Calculations on the reaction Si2H6(g) → Si2H5* + H* (dissociative adsorption; Si2H5 goes to the Si atom and H to the As atom) at the two atoms of one dimer (bare Si and bare As) on clean Si(001)-2x1 (2.36 nm² simulation cell) with r2SCAN+rVV10 (remark: not checked against measurements; its electronic state is in doubt) yield a reaction energy relative to the separated reactants of -1.21 eV.

With PBEsol, we obtain for antipolar o-HfO2 (Pbca) with 3.12% Ca cation substitution compensated by 1.56% vacancies on the O sublattice (polar-phase (111) in-plane lattice, ε∥ = +1%, this phase in its lowest-energy epitaxial orientation, single quasirandom Hf31CaO63 supercell) (remark: not checked against measurements) a shortest cell edge in the pseudocubic setting of 5.030 Å, a middle pseudocubic lattice parameter of 5.082 Å and a largest pseudocubic lattice parameter of 5.252 Å.

Calculations on adsorbed SOCl2 on amorphous HfO2 at an OH coverage of 6.7 groups per nm² (coverage 0.84 per nm², reacted: split into SO2Cl (with O from the surface, on Hf) and Cl (on Hf), 1 S-Cl bond opened) with ωB97M-V//r2SCAN+rVV10 (remark: not checked against measurements; one small patch, and a learned potential made the glass; other products may be lower) yield a ΔE_ads, reactive, from the gas phase (exothermic < 0) of -1.97 eV.

Calculations on vacant Pt site in free-standing monolayer 1T-PtSe2 with dielectric-dependent range-separated hybrid r2SCAN (remark: an unsure charge correction; such values missed their lab check) yield an ε(−1/−2) − Ev of 2.64 eV, an Ec − ε(−1/−2) of -0.17 eV and an ε(-1/-2) − E_vac of -3.80 eV.

Calculations on [Fe(NH3)(H2O)5]³⁺(aq) (octahedral structure, 2S + 1 = 6) with ωB97M-V/SMD//B3LYP-D4 with no outer waters yield a HOMO energy of -12.102 eV, a lowest unoccupied MO energy (orbital may be spatially diffuse) of -2.554 eV, a continuum solvation energy of -1929.2 kJ mol⁻¹ and an electric dipole moment μ (centre-of-mass origin) of 4.46 D.

With ωB97M-V//ωB97X-D3(BJ), we obtain for the gas-phase electron-impact dissociative ionization SbFCl + e⁻ → Cl⁺ + SbF + 2e⁻ (remark: not checked against measurements) a thermochemical reaction threshold ΔE(0 K) of 16.33 eV.

Calculations on C2H6 on an amorphous SiO2 surface with an Si-CH3 density of 4.1 nm⁻² (associative (non-dissociative) adsorption at 0.69 nm⁻²) with RPBE-D3//r2SCAN+rVV10 (remark: not checked against measurements; one small patch, and a learned potential made the glass) yield an adsorption energy, negative when adsorption is favourable of -0.37 eV.

Calculations on a C atom (bonded to O and 2 C) of intact adsorbed acetylacetone (enol) on TiSi2(001) (Strukturbericht C54, clean surface) (adsorption density 0.64 nm⁻²) with r2SCAN ΔSCF on r2SCAN+rVV10 geometries (remark: not checked against measurements; the thin slab distorts; the surface is metastable, as it has a lower form) yield a core-level C 1s binding-energy shift (relative to C bonded to O and 2 C in gaseous Hacac, 1.25, 1.43 and 1.50 Å from its heavy neighbours, after adding the adsorbate-free surface's work function) of -2.89 eV, an initial-state part of the C 1s shift (relative to C bonded to O and 2 C in gaseous Hacac, 1.25, 1.43 and 1.50 Å from its heavy neighbours, after adding the adsorbate-free surface's work function) of -0.25 eV and a final-state (screening) part of the C 1s shift (relative to C bonded to O and 2 C in gaseous Hacac, 1.25, 1.43 and 1.50 Å from its heavy neighbours, after adding the adsorbate-free surface's work function) of -2.64 eV.

Calculations on an isolated pair of neutral Co and Hf atoms (lowest electronic state found, head-on collision, by centre-of-mass energy) with scalar-relativistic MP2 (remark: not checked against measurements; lacks spin-orbit coupling, which matters here; less sure, as one determinant describes the pair poorly; far from CCSD(T), as second order isn't enough) yield a r_min at 30 eV of 1.224 Å.

Calculations on the reaction C4H10O3P* + H2 → BuPO3H2 + H* at a full inhibitor layer of butylphosphonic acid (bound by BuPO3H2 + OH* → PC4H10O3* + H2O; 5.4 per nm²) on amorphous Al2O3 with 7.2 OH/nm² (1.11 nm² periodic slab model) with HSE06-D3(BJ)//r2SCAN+rVV10 (remark: r2SCAN+rVV10 missed its lab check on layers' densities and losses; one patch of a glass that a learned potential made; other bonds change too; the reference surface relaxed to a lower form; the slab has a lower form) yield a ΔEr for non-interacting reactants going to non-interacting products of 2.66 eV and a byproduct desorption energy, E_des of 1.06 eV.

With HSE06, we obtain for a molecule of N2 occupying an interstice of an amorphous InGaZnO4 network quenched at 3 kelvin per picosecond (site beside a cavity, molecular N2 when q = 0, no metal–N bond at either end, n-type limit with EF at the CBM, vs. N2 gas) (remark: a learned potential made the glass; not checked against measurements; without dispersion; one site in one model) a formation energy of the defect in the 0 charge state of 1.42 eV.

Calculations on crystalline InGaZnO4 (R3m) at a substitutional Ta doping level of 3.1×10²¹/cm³ (Zn-site fraction 25%) (layered Ga/Zn ordering, periodically repeated neutral impurities of Cs symmetry, r2SCAN lattice of the pure host crystal, spin-orbit coupling not included) with HSE06 on r2SCAN geometries (remark: this method missed its lab check; another form is close in energy, and other methods may prefer it) yield a ΔEBM (pristine host, rigid-band model, equal electron density) of 2.753 eV, an electron effective mass from the plasma frequency (undoped host, rigid bands, same n) of 0.764 m_0 and an unscreened plasmon energy of the undoped host at matched electron density in the rigid-band approximation (RBA) of 3.33 eV.

With binary-encounter-Bethe (BEB) theory on Hartree-Fock orbitals with an ωB97M-V threshold, we obtain for gaseous CoOI (name: iodooxocobalt) (remark: not checked against measurements; its ionization threshold is unsure; Hartree-Fock's electronic state may differ from DFT's) a total electron impact ionisation cross-section at 70 eV of 9.15 Å², a total electron impact ionisation cross-section at 100 eV of 8.78 Å², a total electron impact ionisation cross-section at 200 eV of 7.04 Å², a total electron impact ionisation cross-section at 500 eV of 4.31 Å² and a total electron impact ionisation cross-section at 1000 eV of 2.68 Å².

With ωB97M-V/C-PCM//B3LYP-D4, we obtain for the aqueous cleavage of the Al-O bond of [Al(OH)3-OSi(OH)3]⁻ (a cluster model of a silicate of Al) by F⁻ (with 3 extra explicit water molecules and 1 M etchant, route where the new group first attaches to the metal) (remark: this method missed its lab check; continuum solvation is poor at so high a charge; includes the metal's uptake of water; the metal may hold too few waters; forms with a further bridge, which can be much lower, were left out) a Gibbs free energy of the reactant complex relative to the separated reactants at 25 °C of 12.0 kJ mol⁻¹, a ΔG of TS1 for Al-F bond formation at 25 °C with respect to the separate reactants of 38.2 kJ mol⁻¹, a relative free energy of the pre-cleavage intermediate carrying a new non-aqua ligand on the metal (25 °C, sum of isolated reactants set to zero) of 17.8 kJ mol⁻¹, a free energy of the second transition state (Al–O bond breaking) relative to the isolated reactants at 25 °C of 47.6 kJ mol⁻¹ and a Gibbs free energy of the product complex relative to the separated reactants at 25 °C of 32.7 kJ mol⁻¹.

With ωB97M-V/C-PCM//B3LYP-D4, we obtain for the aqueous cleavage of the Si-Si bond of Si(OH)2-Si on an edge of a ten-atom cage cut from silicon and capped with H, as on a (100) face (a cluster model of silicon) by F⁻ (3 further explicit waters, etchant at 1 mol/L, associative path) (remark: this method missed its lab check) a Gibbs free energy of the product complex relative to the separated reactants at 25 °C of -63.6 kJ mol⁻¹.

Calculations on interstitial Os (Os_i) in elemental silicon-I (charge +1, spin 1/2, about D2d symmetry, nucleus: Si with 4 Si at 2.35 Å, 5.95 Å from the atom with the most spin, mean of 4 alike) with PBEsol on HSE06 geometries (remark: sensitive to the k-mesh; the isotropic part lacks core polarization) yield a ²⁹Si isotropic hf coupling (Axx + Ayy + Azz)/3 of -8.29 MHz and an anisotropic ²⁹Si hyperfine constant b (A∥ = a + 2b) of -0.86 MHz.

With LDA on r2SCAN+rVV10 geometries, we obtain for a free-standing (101) slab of tetragonal (P42/nmc) Hf0.5Zr0.5O2 with 8 cation layers (pristine surface, alternating planes of hafnium and zirconium, indexed using lattice parameters 3.6, 3.6 and 5.2 Å) (remark: not checked against measurements) a surface energy σ (mean of both faces) of 1.44 J/m2, a ΔE vs. bulk monoclinic (P21/c) of 337.9 meV per cation, a bulk energy of the parent phase with respect to monoclinic P21/c bulk of 84.7 meV per cation and an absolute vacuum-level difference between the two surfaces of 0.01 eV.

Calculations on gaseous BEt3 (name: triethylborane) with PBE0-D3(BJ)//ωB97X-D3(BJ) yield a vertical ionization energy of 9.70 eV and an adiabatic ionisation energy of 8.90 eV.

With r2SCAN, we obtain for the P6₃mc phase of ZnO with 1.39% of its zinc atoms replaced by tin (5.9×10²⁰ cm⁻³) (without spin-orbit coupling, periodic arrangement of neutral dopant atoms, undoped bulk r2SCAN cell dimensions) (remark: not checked against measurements; its carriers just fill a band of the ordered array, and might be free in a random alloy) a computed ΔEg on doping (host-like band edges) of -0.233 eV.

Calculations on LaPd [Cmcm] ((010) top surface, current along [100], single crystal with fully diffuse surfaces) with r2SCAN + a Boltzmann size-effect model (remark: not checked against measurements; its bulk resistivity comes from a calculation that missed its lab check) yield a ρ_film (5 nm, 295 K) of 31.4 μΩ-cm, a ρ_film (10 nm, 295 K) of 27.4 μΩ-cm and a ρ_film (20 nm, 295 K) of 25.3 μΩ-cm.

With r2SCAN+rVV10, we obtain for a C atom (in C7H7O; bonded to 2 H, O and C) of reacted benzaldehyde (turned into C7H7O (with H from the slab, on Si)) on (100)-oriented Si0.5Ge0.5 in the 2×1 dimer reconstruction with one chemisorbed H at every dimer atom (adsorption density 0.82 nm⁻²) (remark: one random arrangement of the alloy; other products may be lower) a carbon–hydrogen bond length of 1.10 Å, a carbon–oxygen bond length of 1.42 Å, a bond distance R(C–C) of 1.50 Å and a height z (z = 0 at the top heavy atom of the adsorbate-free surface) of 2.6 Å.

With rev-vdW-DF2, we obtain for TaNF4 adsorbed on the nitrogen-terminated (10-11) face of epsilon-phase TaN a net charge of the adsorbed species by Bader analysis of -1.47 e, a work function change upon adsorption at one adsorbate per 1.12 nm² of 1.00 eV and a highest harmonic vibrational frequency of the adsorbate of 855 cm-1.

With optB88-vdW//rev-vdW-DF2, we obtain for SiHI2(ads) → SiHI(ads) + I(ads) on Si-terminated Mo3Si(110) (remark: the same calculation in rev-vdW-DF2 missed its lab check) an intrinsic activation energy of the surface step, from the adsorbed reactant of 0.21 eV.

With r2SCAN+rVV10, we obtain for a surface N atom (bonded to 2 Si, and to Al of the adsorbate; 0.3 Å below the adsorbate-free surface's top heavy atom) beside intact adsorbed AlMe2Cl on adsorbate-free β-Si3N4(0001) (adsorption density 0.67 nm⁻²) (remark: the surface is metastable, as it has a lower form; at best metastable, as a reacted form is lower) a shortest N–Si bond length of 1.68 Å, a maximum bond distance r_max(N–Si) of 1.73 Å and a d(N–Al_ads) of 1.79 Å.

With PBE0-D3(BJ), we obtain for the gas-phase reaction Zn(OMe)2 + HF → ZnF(OMe) + MeOH a magnitude of the imaginary frequency at the transition state of 324 cm-1, a breaking F-H bond length in the transition state of 1.104 Å, a breaking Zn-O bond length in the transition state of 1.865 Å, a length of the incipient O-H bond at the first-order saddle point of 1.256 Å and a length of the incipient Zn-F bond at the first-order saddle point of 2.134 Å.

With r2SCAN-D4//ωB97X-D3(BJ), we obtain for the gas-phase dissociative electron attachment e⁻ + SiH3(nBu) → SiH2(nBu)⁻ + H (remark: not checked against measurements) a thermochemical reaction threshold ΔE(0 K) of 2.63 eV.

With r2SCAN, we obtain for tetragonal Sr3Hg2 [P4/mbm] (crystal structure from r2SCAN) (remark: a lower, magnetic state may exist) a ballistic-limit conductance per cross-sectional area, current crossing the (001) plane of 0.349 ×10¹⁵ S/m², a ballistic-limit conductance per cross-sectional area, current crossing the (100) plane of 0.260 ×10¹⁵ S/m², a ballistic-limit conductance per cross-sectional area, current crossing the (110) plane of 0.286 ×10¹⁵ S/m², a ballistic-limit conductance per cross-sectional area, current crossing the (101) plane of 0.356 ×10¹⁵ S/m² and a ballistic-limit conductance per cross-sectional area, current crossing the (111) plane of 0.361 ×10¹⁵ S/m².

With r2SCAN, we obtain for the Ti–C complex (TiGa–CO) in monoclinic gallium sesquioxide (global-minimum configuration found for each charge state) (remark: not checked against measurements) a minimum eigenvalue of the elastic dipole tensor P(q = -1), electron chemical potential at the VBM (positive for a defect that expands the host) of 9.2 eV, an elastic dipole tensor, middle principal component, q = -1, EF at VBM, positive if the defect expands the lattice of 11.1 eV and a largest elastic dipole eigenvalue at charge -1, Fermi energy at the valence-band maximum (positive if the lattice expands) of 12.3 eV.

Calculations on calcium adatom on freestanding polycrystalline-type graphene with a 21.8° tilt grain boundary of pentagon-heptagon (5-7) dislocations (adatom at its adsorption site, supercell with 96 sheet atoms) with r2SCAN+rVV10 yield an adatom-side work function of 3.20 eV.

With LDA, we obtain for P42/nmc tetragonal ZrO2:(Ta,N), Ta on 12.5% of cation sites, N on 6.25% of anion sites (unstressed, disorder represented by a single Zr28Ta4O60N4 quasirandom cell) (remark: the same calculation in r2SCAN+rVV10 missed its lab check) an εr^S (static, mean) of 47.5, a minimum principal value of the static relative permittivity tensor at fixed strain of 20.9, an intermediate principal static κ at fixed strain of 52.5 and a highest principal component of the static clamped-strain permittivity of 69.1.

With ωB97M-V/SMD//B3LYP-D4 with no outer waters, we obtain for aqueous [Fe(H3SiO4)(H2O)5]⁺ (octahedral, quintet, ligand bound by 1 O, protonated at O ×3; ligand, in any protonation state: silicate) a WBI between Fe and the ligand's donor O of 0.30, a smallest Fe–O(water) Wiberg bond index (WBI) of 0.12 and a largest Wiberg index between iron and any aqua ligand of 0.15.

Calculations on an O atom (bonded to 1 In and 2 Ga; 2.56 Å from the defect) at an O vacancy (charge +2; the missing O was bonded to 4 Ga; nearest metals Ga at 2.2 Å, Ga at 2.2 Å, Ga at 2.5 Å, Ga at 2.7 Å and Ga at 3.5 Å) in non-crystalline In-Ga oxide of metal composition In:Ga = 1:5 with r2SCAN (remark: such values missed their lab check; a learned potential made the glass) yield a ¹⁷O quadrupolar coupling constant C_Q of -4.33 MHz and an EFG asymmetry parameter η of 0.34.